Simulation summary

Compound; System; Functional; Remark; Change in E_ads with respect to the pristine surface (positive = less strongly bound) [eV]
CH2 on Ru(0001) + 3.1 Me-amd/nm² precoverage; 1.59 nm² cell, Me-amd: N,N'-dimethylacetamidinate; optB88-vdW//rev-vdW-DF2; "the same calculation in rev-vdW-DF2 missed its lab check on clean surfaces; the clean surface's cell may differ in width"; 0.20
atomic O coadsorbed with acetylacetonate on Mo(110) (acac preadsorbed at 2.3 per nm²); 1.75 nm² cell, acac: acetylacetonate; r2SCAN+rVV10//rev-vdW-DF2; "the same calculation in rev-vdW-DF2 missed its lab check on clean surfaces; the layer has a lower arrangement that the search missed; the clean surface's cell may differ in width"; -0.11